crystal	space group	case	functional	remark	result
bare W(110)	-	surface W atom (bonded to 10 W, and to 2 Cl of the adsorbate; 0.1 Å above the adsorbate-free surface's top heavy atom) beside reacted PCl3 (split into P (on W) and 3 × Cl (on W)), coverage 0.88 per nm²	r2SCAN ΔSCF on r2SCAN+rVV10 geometries	its lab check passed, but had no case like this; other products may be lower	W 4f7/2 binding energy (referenced to the Fermi level, calibrated to one measured line) 31.40 eV; W 4f7/2 core-level shift with respect to the substrate line 0.00 eV; initial-state component of the W 4f7/2 binding energy shift with respect to the substrate line 0.24 eV; final-state (screening) contribution to the W 4f7/2 binding energy shift from the substrate line -0.24 eV
theta-Al2O3	C2/m	interstitial H, charge +1, Cs symmetry	RPBE at r2SCAN's lattice	-	H-O bond distance at the defect site 0.981 angstrom; d(H···O) from the defect H to the closest acceptor it faces 2.119 angstrom
reaction (EtCp)* → CH3CH2CCHCHCHCH* on Co/Si-terminated CoSi2(110)	-	-	harmonic transition-state theory on r2SCAN+rVV10//rev-vdW-DF2	the same calculation in rev-vdW-DF2 missed its lab check on barriers	log10 k_f(200 °C) in s⁻¹ 6.8; log10 k_f(300 °C) in s⁻¹ 7.8; log10 k_f(400 °C) in s⁻¹ 8.4; log10 of the reverse rate coefficient in s⁻¹ at 300 °C 7.3
N diffusion along the Σ11 (332)[1-10] symmetric tilt grain boundary in bcc Mo	-	-	RPBE	the same calculation in r2SCAN missed its lab check	interstitial N migration energy along [11̄0] 1.90 eV; interstitial N migration energy along [113̄] 1.36 eV
hydrogenated a-SiC containing 42 atom % H (Si₄₀C₄₄H₆₀ supercell)	-	reaction Si-C + HCl → Si-Cl + H-C of one molecule with one Si-C bond, at a representative 1.88 Å Si–C bond, with the attacked Si coordinated by 4 C, and the leaving C by 2 H and 2 Si at 107°, 108° and 111° to that bond	transition-state theory on r2SCAN+rVV10	not checked against measurements; the glass is a bond-switching model; may be several orders of magnitude too high; no tunnelling or back reaction	log10 of the reaction rate constant k in s⁻¹ at 25 °C, starting from the molecular precursor state beside the bond -29.2; common logarithm of the rate per bond in s⁻¹ at sorption equilibrium with 1 bar of gas at 25 °C -31.3
amorphous 2:3:1 indium-gallium-zinc oxide	-	O atom (bonded to 2 In and 2 Ga at 1.85 to 2.38 Å), quenched, defect-free, sample ID 7	r2SCAN with semicore states	such values missed their lab check; a learned potential made the glass	C_Q(¹⁷O) -4.02 MHz
otherwise H-covered Si(001)-2×1 with rebonded SB steps	-	reaction B2H6(g) → BH3* + BH3(g) (dissociative adsorption) at two neighbouring rebonded atoms at a step's foot (bare Si and bare Si), 4.73 nm² cell	HSE06-D3(BJ)//r2SCAN+rVV10	not checked against measurements	adsorption energy of the reactant before it reacts (negative values mean binding) -0.29 eV
ruthenocene adsorbed on clean TaC(100)	-	molecular adsorbate, areal density 0.78 nm⁻²	r2SCAN+rVV10	partly dissociated, with a bond stretched by over 18%	surface deformation energy 0.61 eV; adsorbate distortion energy 4.88 eV; interaction energy of the strained adsorbate and surface in the distortion/interaction analysis -6.51 eV; nonlocal dispersion contribution to the adsorption energy -0.87 eV